Simulation summary

Within rev-vdW-DF2, Al(C2H5)2(EtCp) adsorbed on Al-terminated NiAl(100) (remark: an adsorbate's ring lies on the surface, and has nearly left its metal; some starts fell apart, so it may be short-lived) is found to have a minimum Al-Al bond length between adsorbate and surface of 2.65 Å, a d_min(C–Al), adsorbate C to surface Al of 2.03 Å, a maximum Al–C bond distance in the adsorbate of 2.44 Å and a longest C-C bond length in the adsorbate of 1.57 Å.